Q: What does DFT-PBEsol give for As substituting for Si at the (111) twin boundary in MnP-type NiSi (one solute atom per 1.14 nm²) (remark: not checked against measurements)?
A: The segregation energy from a substitutional site in bulk NiSi (negative if bound) (most stable site) is -0.27 eV.